First-principles data

* HfSe8Ti2V, P_Se (next to 1 Hf and 2 Ti) in a sheet, 1 in 16: r2SCAN workfunction 5.83 eV
* AsAuC2Mn4(11-20) surface (space group P-6m2, No. 187), 7.4 Å film: PBEsol workfunction 4.61 eV
* LaRuFeSi2 (space group I-4m2), (100) surface, 8.2 Å film: PBEsol workfunction 4.07 eV
* Ba8AuIn2 (space group C2/m), (001) surface, 7.6 Å film: HSE06 workfunction 2.47 eV
* Ti2Te (space group I4/mmm), (100) surface, 8.7 Å film: HSE06 workfunction 3.67 eV
* Cu5Rh(010) surface (space group C2/m, No. 12), 7.3 Å film: r2SCAN workfunction 4.72 eV
* InNbZr2, (110) film, about 12 Å thick, with Al for the outermost In: MS-B86bl workfunction 4.02 eV
* Au4InMgSc2(11-20) surface (space group R-3m, No. 166), 9.4 Å film: PBEsol workfunction 4.02 eV
* CHf6N5(010) surface (space group Cmmm, No. 65), 13.6 Å film: r2SCAN workfunction 2.08 eV
* BFeIr, (100) film, about 8 Å thick (on the ordered crystal's own axes): HSE06 workfunction 4.87 eV
* Ag5Cu4(10-10) surface (space group P31m, No. 157), 12.4 Å film: LDA workfunction 4.56 eV
* Ni2AgIn2, (11-20) film, about 9 Å thick, with Pd for the outermost Ag: BEEF-vdW workfunction 4.60 eV